Simulation summary

MgY2Ge2 (P4/mbm) by LAK => density of states within about 0.2 eV of the Fermi level 0.231 states/eV per atom
PbGeCTe, two-dimensional structure by rSCAN => density of states within about 0.2 eV of the Fermi level 0.214 states/eV per atom